Calculated properties

Crystal  Space group  System  Functional  Remark  Result
titanium diselenide  P6_3mc, no. 186  -  HSE06+D3(BJ)  doubtful: it includes the strain energy of another functional's geometry  energy relative to the octahedral (1T) structure 10.85 meV/atom
Ti3VMoN5  R3m  -  DFT-PBEsol  -  density of states within about 0.2 eV of the Fermi level 0.515 states/eV per atom
Ti2Co2Cu2GaAl  P-4m2  -  v2-sregTM  -  density of states within about 0.2 eV of the Fermi level 0.906 states/eV per atom
B19 WIr  -  [001] axis strained uniaxially by +1.2%  r²SCAN+D3(BJ)  doubtful  mean Fermi velocity 5.582 10⁵ m/s
CoNi3Ge2  P4mm, no. 99  +0.8% biaxial strain parallel to (001)  DFT (LDA)  -  theoretical band gap 0.00 eV
Sc2AuGa3  P3m1, no. 156  sheared by +5.4% between the [0001] and [11-20] axes  DFT-PBEsol  -  density of states within about 0.2 eV of the Fermi level 0.292 states/eV per atom; energy relative to the unstrained cell 11.09 meV/atom; shear stress 3.641 GPa
BaCuPb2  Cmcm, no. 63  -  DFT (r2SCAN)  -  density of states within about 0.2 eV of the Fermi level 0.459 states/eV per atom; shear modulus (Hill average) 22.24 GPa; Young's modulus (Hill average) 56.89 GPa; Poisson's ratio (Hill average) 0.279; longitudinal speed of sound in a polycrystal 2.901 km/s; transverse speed of sound in a polycrystal 1.606 km/s
ZnSnO2  Imma, no. 74  -  rVV10  -  energy of formation -1.28 eV/atom
V2ReS4Se2  P3m1, no. 156  in the Ta2ReS4Se2 lattice  rVV10  -  mean distance to the nearest neighbour 2.471 Å; mean distance from the V site to its 6 nearest neighbours 2.434 Å
NbCu7  Fm-3m, no. 225  in the CrCu7 lattice  HISS  -  theoretical band gap 0.00 eV
perovskite Ti3AlN  -  [001] axis strained uniaxially by +3.6%  r²SCAN-L  doubtful  energy relative to the unstrained cell 0.548 meV/atom
calcium sulfite  P2_1/c, no. 14  -  G0W0+BSE  -  binding energy of the lowest direct exciton 1.372 eV; energy of the lowest bright exciton 6.082 eV; refractive index at 589 nm with excitons 1.816
Y2ScZn6Al6  Fmmm, no. 69  [001] axis strained uniaxially by -2.4%  HISS  -  theoretical band gap 0.00 eV
CF2OS  P2_1/c, no. 14  -0.75% biaxial strain parallel to (010)  r²SCAN+rVV10  doubtful  hole mass (harmonic mean over directions) 3.171 m_e
Sc4PdAg3  P4/mmm, no. 123  -  PET-OMAD-S (machine-learned potential)  -  shear modulus (Hill average) 33.68 GPa; Young's modulus (Hill average) 89.98 GPa; elastic constant C11 117.8 GPa; elastic constant C12 78.90 GPa; elastic constant C13 78.75 GPa; elastic constant C33 114.4 GPa
Cr4CoNiB4  Pmmm  -1% biaxial strain in the (100) plane  DFT (r2SCAN)  -  lattice constant a 3.045 Å; lattice constant b 4.306 Å; lattice constant c 6.521 Å; density 7.163 g/cm³; mean distance to the nearest neighbour 1.965 Å; shortest distance from Co to its first shell of neighbours 1.989 Å
BaPtGe  P2_13, no. 198  -1% biaxial strain parallel to (001)  DFT (r2SCAN)  -  density of states within about 0.4 eV of the Fermi level 0.274 states/eV per atom; energy relative to the unstrained cell 1.618 meV/atom; mean in-plane stress, positive in tension -0.910 GPa
Nb2PtPd3  Pmm2, no. 25  -  vdW-DF-cx  -  theoretical band gap 0.00 eV
C14H8Se2  P2_1/c, no. 14  -  mBEEF  doubtful  hole mass (harmonic mean over directions) 3.404 m_e
CaLu2ZrO6  R3  -  hybrid DFT (HSE06)  -  theoretical band gap 6.20 eV
Co3Pd4Ni  Pmm2, no. 25  uniaxial [010] strain of +1%, laterally clamped  hybrid DFT (HSE06)  -  density of states within about 0.2 eV of the Fermi level 0.386 states/eV per atom; spin polarisation near the Fermi level -47.25 %; largest spin moment on one atom 2.446 μB
CuVO3  Im-3, no. 204  -  DFT-PBEsol  -  refractive index at 589 nm 1.649; refractive index at 193 nm 1.777
InAl5NAs5  P3m1, no. 156  -  DFT (r2SCAN)  -  energy of formation -0.43 eV/atom
Pb2ZnS2Se  Cmc2_1, no. 36  -1% biaxial strain parallel to (001)  GW (G₀W₀@r²SCAN)  -  theoretical band gap 1.48 eV